Computed values

Task: estimate the DFT-r2SCAN result for SrAl₃AmO₇ (space group Cmm2, No. 35).
Answer: largest sphere-integrated spin magnetic moment 5.43 μ_B and energy change from the most favourable altermagnetic order to the most favourable competing order -0.3 meV per magnetic atom